Simulation summary

We ran DFT (r2SCAN) on Sn on Ga's site with added H near the interface of amorphous HfO2 on amorphous InGa3Zn2O8 (6.3 Å into the amorphous InGa3Zn2O8 from interface 1) (remark: one site in one model; this method missed its lab check) and found that its oxygen-hydrogen bond length, charge state +2 is 0.987 Å, its O-H stretch harmonic vibrational frequency in the +2 charge state is 3307 cm-1, its anharmonic oxygen-hydrogen stretching wavenumber, charge +2 is 3006 cm-1, its O-D stretch frequency in the harmonic approximation, charge state +2 is 2407 cm-1 and its anharmonic fundamental O–²H stretch wavenumber, charge state +2 is 2250 cm-1. We ran DFT (r2SCAN) on an O atom (bonded to 2 In and 1 Zn; 3.08 Å from the defect) at an O vacancy holding one H (charge -1; as H on metal; the missing O was bonded to 2 In and 1 Ga; nearest metals In at 1.4 Å, In at 2.1 Å, Ga at 2.7 Å, Ga at 3.2 Å and Zn at 3.2 Å) in low-density amorphous structure of InGaZnO<sub>4</sub> at 5.53 grams per cubic centimetre (remark: such values missed their lab check; a learned potential made the glass; it may ionize in a larger cell; metals trap two of the electrons, and in HSE06 such forms are almost never as stable as charge +1) and found that its C_Q(¹⁷O) is 4.89 MHz and its EFG tensor asymmetry is 0.58. We ran r²SCAN-D4//ωB97X-D3(BJ) on the gas-phase EI fragmentation pathway BClI + e⁻ → BCl + I⁺ + 2e⁻ (remark: not checked against measurements) and found that its thermodynamic threshold (T = 0 K) is 12.71 eV. We ran DFT (PBEsol) on the band of the symmetric C-H stretch of CH3 bonded to Ge (one mode per cell) at the reacting site after the step SiH3CH3(g) → SiH3* + CH3* (at neighbouring atoms of two dimers in one row (bare Ge and bare Ge)) on otherwise H-covered Si(001)-2×1 (2.4 nm² cell) (remark: not checked against measurements; the product may have lower forms; rough, from few k-points) and found that its IR intensity per cell summed over both in-plane directions is 0.3 km/mol. We ran r²SCAN on r²SCAN+rVV10 geometries on a C atom (in C12H15Ru; bonded to H, 2 C and Ru; one of 7 alike) of reacted (benzene)(1,3-cyclohexadiene)ruthenium (turned into C12H15Ru (with H from the slab, on Si)) on Si<sub>0.5</sub>Ge<sub>0.5</sub>(100)-2×1 with 1 ML of H (one on every dimer atom) (at a coverage of 0.82/nm²) (remark: one random arrangement of the alloy; other products may be lower) and found that its Bader atomic charge q(C) in the electronic ground state is -0.22 e, its final-state Bader charge of C, including the core-hole charge is -1.25 e, its ΔN<sub>Bader</sub> of the adsorbate (core-hole state minus ground state, overestimates charge transfer) is 0.26 and its range (max − min) of C 1s shifts over like atoms in the initial-state approximation is 0.60 eV. When a vacancy on As's site in zinc-blende InAs (F-43m) (charge +3) is calculated with r²SCAN + T-matrix (remark: not checked against measurements; the defect's scattering is probably a little low; a weak resonance can come from the cell's size; the host's gap nearly or wholly closes in this functional; a lower structure may have been missed; this charge state may not be the stable one), the phonon-scattering resonance frequency f<sub>res</sub> is 2.4 THz. When gaseous BCl3(OMe2)⁻ (doublet, in loosely held pieces, anion of: trichloro(dimethyl ether)boron) is calculated with ωB97X-D3(BJ), the Hirshfeld charge of the boron atom is 0.10 e, the minimum Hirshfeld charge on a single Cl atom is -0.27 e, the maximum Hirshfeld partial charge among the Cl atoms is -0.26 e, the Hirshfeld ρ<sub>s</sub>(B) is 0.00 and the Hirshfeld atomic spin population of each Cl is 0.00. When one Ar atom in fluorosilicate glass (SiOF) with 7% F (modelled as Si36F8O68) (at one cell's lowest site, centred 3 Å from the nearest atom of the undisturbed glass, closest contact Ar to F 3.08 Å) is calculated with r²SCAN on r²SCAN+rVV10 geometries (remark: not checked against measurements; the glass is a bond-switching model), the solution energy E<sub>sol</sub> (gas-phase reference, negative = bound) is -0.06 eV. When a C atom (in C6H18N3Si; bonded to 3 H and N; C-N 1.45 Å) of reacted SiH(NMe2)3 (split into C6H18N3Si (on Ir) and H (on Ir)) on uncovered (111) face of iridium (at a coverage of 0.98/nm²) is calculated with r²SCAN+rVV10 (remark: other products may be lower), the minimum C–H bond length is 1.09 Å, the max. C-H bond distance is 1.10 Å and the height along the surface normal, measured from the adsorbate-free slab's topmost heavy atom is 3.8 Å. We ran a collision-limit estimate on CCSD(T)//PBE0-D3(BJ) on the gas-phase reaction Pd(PF3)4 → Pd(PF3)3 + PF3 (remark: not checked against measurements; at the collision or kT/h limit) and found that its log10(k∞,max/s⁻¹) at 300 °C is 13.1. When the reaction HfCpCl3 → Hf(C5H5)Cl2* + Cl* (HfCpCl3 = trichloro(cyclopentadienyl)hafnium) at a full inhibitor layer of bis(dimethylamino)dimethylsilane (bound by SiMe2(NMe2)2 → SiC6H17N2* + ½ H2; 1.9 per nm²) on bare Ru(0001) (1.57 nm² cell) is calculated with optB88-vdW//r²SCAN+rVV10 (remark: not checked against measurements; the inhibitors move aside, over an unknown barrier), the reaction energy from the separated reactants to the adsorbed products is -1.02 eV. We ran r²SCAN+rVV10 on a free-standing (-111) film of 6 cation layers cut from monoclinic (P21/c) HfO2 (bare, doped with 1 Al for Hf and 1 F for O per 44 Å² cell, dopants in the middle layers) (remark: not checked against measurements) and found that its shortest interatomic distance between Al and F is 1.91 Å and its mean change in the vectors of bonds distant from the dopant sites is 0.03 Å.